DFT results

crystal  space group  system  theory  remark  surface energy per unit area [J/m2]
iron diantimonide  Pnnm  (010)-oriented surface  r2SCAN  -  0.8
barium metaniobate  Pbam  (120)-oriented surface  r²SCAN+rVV10  -  1.0
lead metatantalate  Pm  (101̄)-oriented surface  r2SCAN  -  0.9
Cs2InAsTe  Ima2  (001) surface  r²SCAN+rVV10  -  0.3
CsRbCdSnTe₄  Fdd2  (021)-oriented surface  r²SCAN+rVV10  -  0.2
Rb₂YScS₄  R3̄m  (011̄5)-oriented surface  r2SCAN  -  0.4
MnNi₄Ga₂Al  R3̄m  (011̄5)-oriented surface  r2SCAN  -  1.7
pyrite iron disulfide  -  (210)-oriented surface, ISPIN = 1  r2SCAN  may be polar  1.6